Compound  Space group  Case  Theory  Remark  Result
MnCo₂CuN (manganese cobalt copper nitride)  P2/m  zinc substitutional on copper, sublattice concentration 1/6  MACE-MPA-0 (machine-learned potential)  -  energy of substitution -0.54 eV
Pd₃Ti₃Si₂Ge  P6̄  -  PET-MAD-S 1.6 (machine-learned potential)  -  volume 15.0 Å³ per atom
ordered Cd₀.₅Hg₀.₅Te  -  thin film exposing the (001) face, ≈12-Å-thick layer with the outermost Te substituted by S, indices in the ordered crystal's lattice basis  HSE12s  -  calculated VBM–CBM gap 1.22 eV
Fe2Co2Al  R-3m  (0001) surface, 8.3 Å film  MACE-MPA-0 (machine-learned potential)  -  specific surface energy 2.61 J m⁻²
Np-Ni-In compound Np₂Ni₂In  P4/mbm  (100)-oriented surface, 7.0 Å slab  LDA+SOC  not the ground state  vacuum work function 3.50 eV
YSr₂AsO₆  R3̄  germanium substitutional on arsenic, sublattice concentration 1/4  rev-vdW-DF2  doubtful: it includes the strain energy of another functional's geometry  energy of substitution 0.33 eV
Ni2AgIn2  -  (0001) film, about 10 Å thick (on the ordered crystal's own axes)  HSEsol+SOC  -  calculated VBM–CBM gap 0.00 eV
InAl₂As₃ (indium aluminum arsenide)  Pmn2₁  (010)-oriented surface, 12.4 Å slab  PET-OMat-S (machine-learned potential)  -  specific surface energy 0.49 J m⁻²
Nb-Ru-Pd compound Nb₂RuPd₅  Pbam  neutral ruthenium vacancy, 32-atom supercell  HSE06 hybrid DFT  -  DOS near E_F (about ±0.4 eV) 0.531 states/eV per atom
Ta₃B₄ (tantalum boride)  Immm  ruthenium substitutional on tantalum (7-fold site), sublattice concentration 1/15  r2SCAN meta-GGA  -  DOS near E_F (about ±0.4 eV) 0.288 states/eV per atom
B₅N₃P₂  Imm2  neutral boron vacancy (next to 3 N), 70-atom supercell  HLE17  -  net magnetic moment of the simulation cell (spin only) 1.003 μ_B; largest local spin magnetic moment μ_spin 0.358 μ_B
hexagonal CrSi₂(0001) slab  -  6.3 Å slab  r2SCAN meta-GGA  -  mean nearest-neighbor separation 2.401 Å; z_max − z_min of the slab's atomic positions 4.293 Å; shortest nearest-neighbor distance 2.331 Å
Ru-Rh-Co compound Ru₃RhCo₃  R3m  (112̄0)-oriented surface, 3.9 Å slab  r2SCAN meta-GGA  doubtful  vacuum work function 4.22 eV
YPo  Fm3̄m  -  r2SCAN+rVV10  -  DOS near E_F (about ±0.2 eV) 0.630 states/eV per atom; ⟨v_F⟩ 7.395 10⁵ m/s
CdB₂ (cadmium boride)  P6/mmm  -  LAK  -  calculated VBM–CBM gap 0.00 eV
SiSbSe₃  -  two-dimensional (2D) nanosheet  HSE06 hybrid DFT  -  ionisation energy 5.84 eV